Simulation summary

Q: What does r2SCAN meta-GGA give for a Zn atom (bonded to 4 O; 3.48 Å from the defect) at an O vacancy holding one H (charge +1; as H on metal; the missing O was bonded to 3 In and 1 Zn; nearest metals In at 1.8 Å, In at 2.0 Å, Zn at 2.2 Å, In at 2.4 Å and In at 3.4 Å) in amorphous In-Zn mixed oxide with a molar In-to-Zn ratio of 5:1 (remark: not checked against measurements; a learned potential made the glass; includes a lasting rearrangement of the glass; without the cell's charged background, about 0.2 eV higher per unit of positive charge; with the core hole its sign may differ)?
A: The initial-state Zn 1s core-level binding energy shift relative to the Zn average in the defect-free film is 0.37 eV and the initial-state ΔBE(Zn 1s) vs. the same atom without the defect is 0.12 eV.

Q: What does r2SCAN meta-GGA give for a Zn atom (bonded to 4 O; 3.82 Å from the defect) at interstitial H (charge +1; as a hydroxyl; nearest metals Zn at 2.5 Å, Zn at 2.6 Å, Zn at 2.6 Å, Zn at 2.7 Å and Zn at 2.7 Å) in amorphous Ga-Zn mixed oxide with a molar Ga-to-Zn ratio of 1:5 (remark: not checked against measurements; a learned potential made the glass; includes a lasting rearrangement of the glass; without the cell's charged background, about 0.2 eV higher per unit of positive charge; with the core hole its sign may differ)?
A: The initial-state Zn 1s core-level binding energy shift relative to the Zn average in the defect-free film is 0.12 eV and the initial-state ΔBE(Zn 1s) vs. the same atom without the defect is 0.04 eV.

Q: What does r2SCAN meta-GGA give for a Zn atom (bonded to 4 O; 3.00 Å from the defect) at interstitial H (charge +1; as a hydroxyl; nearest metals Zn at 2.4 Å, Zn at 2.5 Å, Zn at 2.6 Å, In at 2.7 Å and Zn at 3.0 Å) in amorphous In-Zn oxide (In:Zn = 1:2) (remark: not checked against measurements; a learned potential made the glass; without the cell's charged background, about 0.2 eV higher per unit of positive charge; with the core hole its sign may differ)?
A: The initial-state Zn 1s core-level binding energy shift relative to the Zn average in the defect-free film is 0.01 eV and the initial-state ΔBE(Zn 1s) vs. the same atom without the defect is -0.17 eV.

Q: What does r2SCAN meta-GGA give for a Zn atom (bonded to 4 O; 2.89 Å from the defect) at interstitial H (charge -1; as a hydroxyl; nearest metals In at 2.6 Å, Zn at 2.6 Å, In at 2.6 Å, In at 2.9 Å and Zn at 2.9 Å) in amorphous In-Zn mixed oxide with a molar In-to-Zn ratio of 1:1 (remark: not checked against measurements; a learned potential made the glass; metals trap two of the electrons, and in HSE06 such forms are almost never as stable as charge +1; includes a lasting rearrangement of the glass; without the cell's charged background, about 0.2 eV higher per unit of positive charge; with the core hole its sign may differ)?
A: The initial-state Zn 1s core-level binding energy shift relative to the Zn average in the defect-free film is -0.15 eV and the initial-state ΔBE(Zn 1s) vs. the same atom without the defect is -0.27 eV.

Q: What does r2SCAN meta-GGA give for a Zn atom (bonded to 5 O; to 4 O without the defect; 3.08 Å from the defect) at an O vacancy with one H 2.6 Å away (charge -1; as H on metal; the missing O was bonded to 1 In and 2 Ga; the metals nearest to the vacant site are Ga at 1.4 Å, In at 1.9 Å, Ga at 2.1 Å, Zn at 3.1 Å and Ga at 3.4 Å) in a-In–Ga–Zn–O with cation ratio In:Ga:Zn = 1:4:1 (remark: not checked against measurements; a learned potential made the glass; metals trap two of the electrons, and in HSE06 such forms are almost never as stable as charge +1; without the cell's charged background, about 0.2 eV higher per unit of positive charge; with the core hole its sign may differ)?
A: The initial-state Zn 1s core-level binding energy shift relative to the Zn average in the defect-free film is -0.11 eV and the initial-state ΔBE(Zn 1s) vs. the same atom without the defect is -0.20 eV.

Q: What does r2SCAN meta-GGA give for a Zn atom (bonded to 4 O; 3.70 Å from the defect) at an O vacancy holding one H (charge -1; as H on metal; the missing O was bonded to 1 Ga and 2 Zn; nearest metals Zn at 1.5 Å, Ga at 1.6 Å, Zn at 1.9 Å, Ga at 3.2 Å and Zn at 3.2 Å) in amorphous Ga-Zn oxide (Ga:Zn = 1:2) (remark: not checked against measurements; a learned potential made the glass; metals trap two of the electrons, and in HSE06 such forms are almost never as stable as charge +1; without the cell's charged background, about 0.2 eV higher per unit of positive charge; with the core hole its sign may differ)?
A: The initial-state Zn 1s core-level binding energy shift relative to the Zn average in the defect-free film is -0.14 eV and the initial-state ΔBE(Zn 1s) vs. the same atom without the defect is -0.15 eV.

Task: estimate the r2SCAN meta-GGA result for a Zn atom (bonded to 4 O; 2.99 Å from the defect) at interstitial H (charge -1; as a hydroxyl; nearest metals Zn at 2.6 Å, In at 2.8 Å, Ga at 2.8 Å, In at 2.8 Å and Zn at 2.9 Å) in a-In–Ga–Zn–O with cation ratio In:Ga:Zn = 3:1:2 (remark: not checked against measurements; a learned potential made the glass; it may ionize in a larger cell; metals trap two of the electrons, and in HSE06 such forms are almost never as stable as charge +1; without the cell's charged background, about 0.2 eV higher per unit of positive charge; with the core hole its sign may differ).
Answer: initial-state Zn 1s core-level binding energy shift relative to the Zn average in the defect-free film 0.15 eV and initial-state ΔBE(Zn 1s) vs. the same atom without the defect 0.02 eV

Task: estimate the r2SCAN meta-GGA result for a Zn atom (bonded to 4 O; 3.75 Å from the defect) at an O vacancy with one H 3.2 Å away (charge -1; as H on metal; the missing O was bonded to 1 In, 1 Ga and 1 Zn; the metals nearest to the vacant site are In at 1.7 Å, In at 2.0 Å, In at 2.3 Å, Zn at 2.3 Å and Zn at 3.7 Å) in a-In–Ga–Zn–O with cation ratio In:Ga:Zn = 5:1:6 (remark: not checked against measurements; a learned potential made the glass; the structure isn't a minimum in HSE06; metals trap two of the electrons, and in HSE06 such forms are almost never as stable as charge +1; without the cell's charged background, about 0.2 eV higher per unit of positive charge; with the core hole its sign may differ).
Answer: initial-state Zn 1s core-level binding energy shift relative to the Zn average in the defect-free film 0.05 eV and initial-state ΔBE(Zn 1s) vs. the same atom without the defect -0.12 eV

Task: estimate the r2SCAN meta-GGA result for a Zn atom (bonded to 4 O; 3.68 Å from the defect) at interstitial H (charge +1; as a hydroxyl; nearest metals Ga at 2.5 Å, In at 2.6 Å, In at 2.7 Å, Ga at 2.9 Å and Zn at 3.0 Å) in a-In–Ga–Zn–O with cation ratio In:Ga:Zn = 1:1:2 (remark: not checked against measurements; a learned potential made the glass; without the cell's charged background, about 0.2 eV higher per unit of positive charge; with the core hole its sign may differ).
Answer: initial-state Zn 1s core-level binding energy shift relative to the Zn average in the defect-free film 0.07 eV and initial-state ΔBE(Zn 1s) vs. the same atom without the defect 0.20 eV

Q: What does r2SCAN meta-GGA give for a Zn atom (bonded to 4 O; 2.68 Å from the defect) at an O vacancy holding one H (charge +1; as H on metal; the missing O was bonded to 1 In, 1 Ga and 1 Zn; nearest metals Ga at 1.9 Å, Zn at 2.2 Å, Zn at 2.7 Å, In at 3.0 Å and Ga at 3.7 Å) in a-In–Ga–Zn–O with cation ratio In:Ga:Zn = 2:1:2 (remark: not checked against measurements; a learned potential made the glass; without the cell's charged background, about 0.2 eV higher per unit of positive charge; with the core hole its sign may differ)?
A: The initial-state Zn 1s core-level binding energy shift relative to the Zn average in the defect-free film is 0.55 eV and the initial-state ΔBE(Zn 1s) vs. the same atom without the defect is -0.18 eV.

Q: What does r2SCAN meta-GGA give for a Zn atom (bonded to 4 O; 2.46 Å from the defect) at interstitial H (charge +1; as a hydroxyl; nearest metals Zn at 2.5 Å, Ga at 2.5 Å, Ga at 2.5 Å, Ga at 2.6 Å and Zn at 2.8 Å) in amorphous Ga-Zn mixed oxide with a molar Ga-to-Zn ratio of 1:1 (remark: not checked against measurements; a learned potential made the glass; includes a lasting rearrangement of the glass; without the cell's charged background, about 0.2 eV higher per unit of positive charge; with the core hole its sign may differ)?
A: The initial-state Zn 1s core-level binding energy shift relative to the Zn average in the defect-free film is -0.29 eV and the initial-state ΔBE(Zn 1s) vs. the same atom without the defect is 0.02 eV.

Q: What does r2SCAN meta-GGA give for a Zn atom (bonded to 4 O; 2.16 Å from the defect) at an O vacancy (charge +2; the missing O was bonded to 2 Ga and 1 Zn; nearest metals Zn at 2.2 Å, In at 2.5 Å, Ga at 2.7 Å, Ga at 3.0 Å and Zn at 3.2 Å) in a-In–Ga–Zn–O with cation ratio In:Ga:Zn = 2:3:1 (remark: not checked against measurements; a learned potential made the glass; without the cell's charged background, about 0.2 eV higher per unit of positive charge; with the core hole its sign may differ)?
A: The initial-state Zn 1s core-level binding energy shift relative to the Zn average in the defect-free film is 0.34 eV and the initial-state ΔBE(Zn 1s) vs. the same atom without the defect is 0.33 eV.